Simulation summary

* MnRh2Al3 in P4/mmm, #123: PBEsol net magnetization 0.3 μ_B/atom